crystal; space group; system; method; remark; result
Ca2Au5Al2; P4/mmm, #123; -; optB88-vdW; doubtful; density of states within about 0.2 eV of the Fermi energy 0.420 states/eV per atom
Ga2NP; R3m, #160; P = 8 GPa; vdW-DF3-opt2; -; density of states within about 0.2 eV of the Fermi energy 0.078 states/eV per atom
L12 PdCu3; Pm-3m; +1.5% uniaxial strain along [110], other dimensions held; r²SCAN; doubtful: the k-mesh, or the interpolation on it, may be too coarse; "density of states within about 0.2 eV of the Fermi energy 0.360 states/eV per atom; ⟨vF⟩ 7.276 10⁵ m/s"
Li2LaNi; Cmcm, #63; same cell size and shape as Mg2LaNi; HSE06; -; density of states within about 0.2 eV of the Fermi energy 0.598 states/eV per atom
Zr4SnC2Se; P-6m2, #187; -; HSE06; -; density of states within about 0.2 eV of the Fermi energy 0.310 states/eV per atom
CaPtAl2; Cmcm; -; PBEsol+U+SOC; -; density of states within about 0.2 eV of the Fermi energy 0.407 states/eV per atom
MnB4; Immm, #71; shear strain of +4.5% between the [001] and [100] directions; PBEsol; -; "density of states within about 0.2 eV of the Fermi energy 0.157 states/eV per atom; spin polarisation in the vicinity of the Fermi level -11.16 %; maximum site-projected spin moment 0.553 Bohr magnetons; E(ε) − E(0) 11.11 meV/atom; τ 10.91 GPa"
Cr4Mg2CAs; P-3m1, #164; -; HISS; -; "density of states within about 0.2 eV of the Fermi energy 0.285 states/eV per atom; spin polarisation in the vicinity of the Fermi level -1.09 %; maximum site-projected spin moment 4.210 Bohr magnetons"
Fe4CoNi3; P4/mmm, #123; -; HSE06; -; "density of states within about 0.2 eV of the Fermi energy 0.503 states/eV per atom; spin polarisation in the vicinity of the Fermi level -63.13 %; maximum site-projected spin moment 3.272 Bohr magnetons"
Sc2Ru6B; Fm-3m; -; r²SCAN-L; -; density of states within about 0.2 eV of the Fermi energy 1.281 states/eV per atom
Pd8AgAu; P2/m; on the lattice of Cu8AgAu; r²SCAN; -; "density of states within about 0.2 eV of the Fermi energy 1.347 states/eV per atom; VRH shear modulus G 88.61 GPa; aggregate Young's modulus Y (VRH) 248.2 GPa; Poisson's ratio (Voigt–Reuss–Hill average) 0.400; speed of sound (longitudinal, polycrystalline) 5.983 km s⁻¹; shear sound speed (polycrystalline) 2.439 km s⁻¹"
YGe2; I4/mmm, #139; -; PBEsol; -; "density of states within about 0.2 eV of the Fermi energy 0.672 states/eV per atom; ⟨vF⟩ 4.989 10⁵ m/s; E − E(AlB2-type) 98.49 meV/atom"
ordered Hf0.5Ti0.5VN; Pm, #6; -; SCAN; doubtful: the cell's symmetry or starting geometry may have kept it from a lower structure; density of states within about 0.2 eV of the Fermi energy 0.668 states/eV per atom
Pd4In3Sn2Sb; P3m1; -; revTPSS; -; density of states within about 0.2 eV of the Fermi energy 0.348 states/eV per atom
Pt4NiCu5; P4/mmm, #123; same cell size and shape as Pt4AuCu5; PBEsol; -; "density of states within about 0.2 eV of the Fermi energy 1.075 states/eV per atom; spin polarisation in the vicinity of the Fermi level -21.12 %; maximum site-projected spin moment 0.339 Bohr magnetons"
TiVCr2N4; Pmm2; at 3 GPa; mBEEF; doubtful; "density of states within about 0.2 eV of the Fermi energy 0.260 states/eV per atom; spin polarisation in the vicinity of the Fermi level -83.44 %; maximum site-projected spin moment 2.587 Bohr magnetons"
Mo2NiPt; Pmm2; at 6 GPa; TM; -; "density of states within about 0.2 eV of the Fermi energy 0.785 states/eV per atom; ⟨vF⟩ 3.384 10⁵ m/s"
Ta4C3P; R-3m, #166; -; WC; -; density of states within about 0.2 eV of the Fermi energy 0.382 states/eV per atom
YFe2C2; I4/mmm, #139; same cell size and shape as LaFe2C2; PBEsol+SOC; -; density of states within about 0.2 eV of the Fermi energy 0.667 states/eV per atom
W; Im-3m, #229; -; r²SCAN; -; "density of states within about 0.2 eV of the Fermi energy 0.391 states/eV per atom; ⟨vF⟩ 8.432 10⁵ m/s"
SrAg3Ga2; P6/mmm; -; MS2; -; density of states within about 0.2 eV of the Fermi energy 0.477 states/eV per atom
FeRhNi4; Amm2, #38; +2% (001) biaxial strain, out-of-plane dimension fixed; PBEsol; -; "density of states within about 0.2 eV of the Fermi energy 1.019 states/eV per atom; spin polarisation in the vicinity of the Fermi level -57.96 %; maximum site-projected spin moment 2.861 Bohr magnetons; E(ε) − E(0) 13.30 meV/atom; mean biaxial stress (tension positive) 9.439 GPa"
V2MoSi2; P4/mbm, #127; same cell size and shape as Ta2MoSi2; r²SCAN; -; "density of states within about 0.2 eV of the Fermi energy 0.843 states/eV per atom; VRH shear modulus G 84.78 GPa; aggregate Young's modulus Y (VRH) 206.2 GPa; single-crystal elastic constant C11 274.4 GPa; single-crystal elastic constant C12 102.8 GPa; single-crystal elastic constant C13 57.42 GPa"
CaRhF6; R-3; -; LDA; -; "density of states within about 0.2 eV of the Fermi energy 0.914 states/eV per atom; spin polarisation in the vicinity of the Fermi level -95.22 %; maximum site-projected spin moment 0.644 Bohr magnetons"